Simulation summary

Nb2RuPt (space group P4/mmm), (110) surface, 6.0 Å film by DFT-LDA -> work function 4.49 eV
monoclinic GeO8Si2Sn (space group C2, #5) by DFT (PBE) -> lattice constant a 7.288 Å, lattice constant b 7.267 Å, lattice constant c 7.358 Å
D022 vanadium trialuminide (100) surface, 3.8 Å film by DFT (PBE) -> theoretical band gap 0.00 eV
monoclinic aluminum orthotantalate (001) surface (space group C2/m, #12), 18.4 Å film by MACE-MPA-0 (machine-learned potential) -> surface energy 0.77 J/m²
monoclinic Sb4Se3Te3 (space group Cm, #8), two-dimensional structure, 1 layer by DFT-LDA (remark: doubtful) -> electron affinity 4.54 eV
stumpflite (PtSb), neutral Sb self-interstitial, 32-atom cell by DFT (PBE) -> largest shift of a host atom 2.191 Å
tetragonal Ge2ScTaTe2 (space group P4mm, #99), Ge-site Si, 1 in 8 by DFT (PBEsol) -> substitution energy -0.01 eV
monoclinic gallium sesquioxide (110) surface, 12.0 Å film by HSE06@PBE -> theoretical smallest direct gap 3.455 eV [observed: bulk Ga2O3 (β, C2/m): smallest direct gap 4.9 eV (ARPES)]